Crystal & Symmetry & Theory & Compression modulus [GPa] \\
\hline
sodium tantalum niobium phosphide Na$_{2}$TaNbP$_{4}$ & C2/m & PET-OMat-S (machine-learned potential) & 57 \\